DFT results

| Compound | Case | Functional | Remark | Result |
|---|---|---|---|---|
| bare Cu(111) surface relative to amorphous SiO<sub>2</sub> with 4.1 OH nm⁻² | initial uptake of Hf(NO3)4 with no inhibitor, P<sub>prec</sub> = 10 Pa | transition-state theory on rev-vdW-DF2//r2SCAN+rVV10 (no better than guessing on published processes) | this method missed its lab check on sticking probabilities; first steps on ideal surfaces, not a film's selectivity; one patch of a glass that a learned potential made; the slab has a lower form; this approach missed its lab check on selectivity; uptake on Cu(111) may be too high | log10(R_Cu(111)/R_SiO<sub>2</sub>) for uptake at 150 °C 4.7; log10(R_Cu(111)/R_SiO<sub>2</sub>) for uptake at 250 °C 5.0; log10(R_Cu(111)/R_SiO<sub>2</sub>) for uptake at 350 °C 5.2 |
| gaseous RuF3(OH) | name: trifluoro(hydroxo)ruthenium | ωB97X-D3(BJ) | a ground state's spin is unsure | max. bond angle F-Ru-O 165 ° |